Formula  Case  Functional  Remark  s-channel spin population in the atom's projector augmented-wave sphere [electrons]
amorphous InGaZnO₄ cooled from the melt at 270 K/ps  H atom (neighbours Ga at 1.71 Å (which has 3 O), Zn at 1.76 Å (3 O); nearest O at 2.60 and 2.73 Å) at an O vacancy holding one H (charge 0; as H on metal; the missing O was bonded to 1 In, 1 Ga and 2 Zn; nearest metals Ga at 1.8 Å, Zn at 2.1 Å, In at 2.4 Å, Zn at 2.6 Å and Ga at 2.6 Å)  r2SCAN  a learned potential made the glass; this form is never the stable one in HSE06  0.007